r2SCAN+rVV10 run on Rb3Ce2ZrS6 (C2/m) finished: avg. Bader vol. (Rb) = 27.4 Å³, avg. Bader vol. (Ce) = 20.7 Å³, avg. Bader vol. (Zr) = 14.3 Å³, avg. Bader vol. (S) = 32.2 Å³